First-principles data

We ran r2SCAN meta-GGA on the Si-N pair (Si on Mo's site and interstitial N) in Mo in Im-3m (108-site supercell, 3.53 Å apart, sharing 2 host neighbours, N beside 6 Mo) (remark: not checked against measurements; the interaction reaches far, so further shells and periodic images may matter) and found that its pair binding energy (positive when binding is favorable) is 0.105 eV.